With harmonic transition-state theory on RPBE//rev-vdW-DF2, we obtain for H loss from Mo(N(CH3)2)4* to give Mo(CH3NCH2)(N(CH3)2)3* and H* on Mo(321) in the presence of 5.4 Al adatoms per nm² (supercell area of 1.67 nm²) (remark: may be too fast, as any rise to the separated fragments isn't counted; the reactant is unbound in this method, so this means little) a log₁₀ of the forward rate constant k_f (s⁻¹) at 200 °C of 11.5, a log₁₀ of the forward rate constant k_f (s⁻¹) at 300 °C of 11.8 and a log₁₀ of the forward rate constant k_f (s⁻¹) at 400 °C of 12.0.
With DD-RSH-CAM, we obtain for a substitutional tungsten impurity at the zinc site in ordered Mg0.5Zn0.5O (Pmc2_1) (ordered alloy) (remark: a further charge may be stable) a most positive stable charge of 4 e and a q_min (lowest stable charge state) of 0.00 e.
With r²SCAN with semicore states, we obtain for an O atom (bonded to 2 In and 2 Zn at 1.97 to 2.20 Å) in In-Zn-O in the amorphous phase (In:Zn at. ratio 1:2) (melt-quench model no. 3, without defects) (remark: such values missed their lab check; a learned potential made the glass) a ¹⁷O NMR quadrupolar coupling parameter C_Q of 1.63 MHz.
Calculations on AlH(CH3)2* on Al/Ni-terminated NiAl(110) with Ni* preadsorbed at 22.4 nm⁻² (supercell area of 0.94 nm²) with r²SCAN+rVV10//rev-vdW-DF2 (remark: the same calculation in rev-vdW-DF2 missed its lab check on clean surfaces; the surface itself rearranges; may include the slab's own magnetism; the program warned about an electronic state; the layer rearranges into a higher form than its reference, and a lower one may exist; an adsorbed state may be short-lived; it may split as it lands) yield a binding energy to the surface (negative if bound) of -3.09 eV and a change in adsorption energy relative to the clean surface (positive = weaker binding) of -1.01 eV.